SiH3Cl adsorbed on Co/Si-terminated CoSi(100) precovered with 1.9 (EtCp) per nm², 1.56 nm² cell | RPBE//rev-vdW-DF2 (remark: the same calculation in rev-vdW-DF2 missed its lab check on clean surfaces; it may split as it lands) | binding energy to the surface (negative if bound) -0.66 eV
CF2 adsorption on clean P4_2/mnm GeO2(110), intact molecule, surface coverage 0.93 nm^-2 | ωB97M-V//r2SCAN+rVV10 (remark: not checked against measurements; depends on the slab's thickness) | ΔE_ads (negative means binding) -1.97 eV
PF3 adsorbed on Si-terminated PtSi(011) (axes b < a < c) precovered with 10.1 Si per nm², supercell area of 1.58 nm² | RPBE//rev-vdW-DF2 (remark: the same calculation in rev-vdW-DF2 missed its lab check on clean surfaces) | binding energy to the surface (negative if bound) 0.15 eV
H2 adsorbed on the (211) face of rhodium after preadsorption of 2.2 C5H4CH3 groups per nm², supercell area of 1.78 nm² | rev-vdW-DF2 (remark: this method missed its lab check on clean surfaces; an adsorbed state may be short-lived; it may split as it lands) | binding energy to the surface (negative if bound) -0.41 eV
clean anatase TiO2(001) with adsorbed CO, intact molecule, surface coverage 0.78 nm^-2 | ωB97M-V//r2SCAN+rVV10 (remark: the real surface's reconstruction is left out; the surface is metastable, as it has a lower form; a bond of the surface opens) | ΔE_ads (negative means binding) -1.17 eV
IrCl3 adsorbed on an IrSi(011) slab (axes b < a < c), Si-terminated and precovered with 8.3 I per nm², supercell area of 1.57 nm² | rev-vdW-DF2 (remark: this method missed its lab check on clean surfaces; the layer rearranges into a higher form than its reference, and a lower one may exist; it may split as it lands) | binding energy to the surface (negative if bound) -2.64 eV
Ni(iPr-amd)2 adsorbed on Al/Ni-terminated NiAl(110) precovered with 12.2 Al per nm², 1.64 nm² cell, iPr-amd: N,N'-diisopropylacetamidinate | rev-vdW-DF2 (remark: this method missed its lab check on clean surfaces; the surface itself rearranges) | binding energy to the surface (negative if bound) -3.48 eV
AlH3(N(CH3)3) adsorbed on Al-terminated γ-TiAl(110) precovered with 6.6 I per nm², 1.37 nm² cell | rev-vdW-DF2 (remark: this method missed its lab check on clean surfaces; the layer rearranges into a higher form than its reference, and a lower one may exist; it may split as it lands; may include a further rebuilding of the surface) | binding energy to the surface (negative if bound) -1.00 eV
CoCp(CO)2 adsorbed on bare GaAs(110), intact molecule, surface coverage 0.74 nm^-2 | r2SCAN+rVV10 (remark: this method missed its lab check) | ΔE_ads (negative means binding) -0.78 eV
Cu(Me-amd) adsorbed on Al/Cu-terminated θ-CuAl2(101), Me-amd: N,N'-dimethylacetamidinate | r2SCAN+rVV10//rev-vdW-DF2 (remark: the same calculation in rev-vdW-DF2 missed its lab check) | binding energy to the surface (negative if bound) -5.46 eV | formation energy relative to Cu(s), CH4(g), NH3(g) and H2(g) 3.05 eV
Zr(NEtMe)4 adsorbed on bare hexagonal La2O3(0001), intact molecule, surface coverage 0.83 nm^-2 | r2SCAN+rVV10 (remark: not checked against measurements) | ΔE_ads (negative means binding) -2.73 eV
Ru(Me-amd)2(CO)2 adsorbed on Ru(10-15) precovered with 5.9 CH3 per nm², 1.69 nm² cell, Me-amd: N,N'-dimethylacetamidinate | optB88-vdW//rev-vdW-DF2 (remark: the same calculation in rev-vdW-DF2 missed its lab check on clean surfaces; the layer rearranges into a higher form than its reference, and a lower one may exist; the search may have missed a lower arrangement of the layer) | binding energy to the surface (negative if bound) -2.10 eV
Al(CH3)3 adsorbed on Mo(321) precovered with 7.2 CH3 per nm², 1.11 nm² cell | optB88-vdW//rev-vdW-DF2 (remark: the same calculation in rev-vdW-DF2 missed its lab check on clean surfaces; it may split as it lands; the search may have missed a lower arrangement of the layer) | binding energy to the surface (negative if bound) -0.76 eV
Cl* on Si-terminated NbSi2(10-12) pre-covered with 13.7 Si nm⁻², supercell area of 1.53 nm² | optB88-vdW//rev-vdW-DF2 (remark: the same calculation in rev-vdW-DF2 missed its lab check on clean surfaces; the surface itself rearranges; the layer has a lower arrangement that the search missed) | binding energy to the surface (negative if bound) -3.76 eV | change in E_ads with respect to the pristine surface (positive = less strongly bound) -0.09 eV
MoCl4 adsorbed on Si-terminated tetragonal MoSi2(112) precovered with 8.1 Cl per nm², 1.24 nm² cell | r2SCAN+rVV10//rev-vdW-DF2 (remark: the same calculation in rev-vdW-DF2 missed its lab check on clean surfaces; the surface itself rearranges; the layer has a lower arrangement that the search missed; may include a further rebuilding of the surface) | binding energy to the surface (negative if bound) -0.42 eV
CHF3 adsorbed on Si(111), with one CH3 on each top Si atom, coverage 0.87 per nm², intact | rev-vdW-DF2//r2SCAN+rVV10 (remark: not checked against measurements) | ΔE_ads (negative means binding) -0.13 eV
Ir(EtCp)(chd) adsorbed on Ir(111) precovered with 5.6 CO per nm², 1.61 nm² cell, chd: 1,3-cyclohexadiene | rev-vdW-DF2 (remark: this method missed its lab check on clean surfaces) | binding energy to the surface (negative if bound) -1.21 eV | change in E_ads with respect to the pristine surface (positive = less strongly bound) 0.08 eV
BCl3 adsorbed on bare tetragonal SrTiO3(001), TiO2-ended, coverage 0.83 per nm², intact | r2SCAN+rVV10 (remark: not checked against measurements; the real surface's reconstruction is left out) | ΔE_ads (negative means binding) -2.58 eV
Si2H6 adsorbed on freestanding monolayer h-BN, intact molecule, surface coverage 0.74 nm^-2 | ωB97M-V//r2SCAN+rVV10 (remark: not checked against measurements) | ΔE_ads (negative means binding) -0.35 eV
SiMe3(NHSiMe3) adsorbed on Si0.5Ge0.5(100), with OH on each dimer's Si and H on its Ge, on alternate sides of the row, intact molecule, surface coverage 0.82 nm^-2 | HSE06-D3//r2SCAN+rVV10 (remark: not checked against measurements; one random arrangement of the alloy) | ΔE_ads (negative means binding) -0.93 eV
CH3 adsorbed on Al-terminated RuAl(100) precovered with 1.9 chd per nm², 1.61 nm² cell, chd: 1,3-cyclohexadiene | RPBE//rev-vdW-DF2 (remark: the same calculation in rev-vdW-DF2 missed its lab check on clean surfaces) | binding energy to the surface (negative if bound) -1.97 eV
MoCl5 adsorbed on bare wurtzite ZnO(10-10), coverage 0.75 per nm², intact | RPBE-D3//r2SCAN+rVV10 (remark: not checked against measurements; a bond of the surface opens) | ΔE_ads (negative means binding) -3.38 eV
pyridine adsorbed on Ge(111), with one H on each top Ge atom, intact molecule, surface coverage 0.80 nm^-2 | RPBE-D3//r2SCAN+rVV10 (remark: not checked against measurements) | ΔE_ads (negative means binding) -0.31 eV
atomic Cl adsorbed on Si-terminated CoSi2(111) precovered with 9.0 Cl per nm², 1.12 nm² cell | r2SCAN+rVV10//rev-vdW-DF2 (remark: the same calculation in rev-vdW-DF2 missed its lab check on clean surfaces; the surface itself rearranges; the layer rearranges into a higher form than its reference, and a lower one may exist; may include a further rebuilding of the surface) | binding energy to the surface (negative if bound) -2.15 eV | change in E_ads with respect to the pristine surface (positive = less strongly bound) 1.22 eV